Simulation summary

bcc Li, r2SCAN structure; DFT-r2SCAN; mean Fermi velocity v$_{F}$: 9.55 ×10⁵ m/s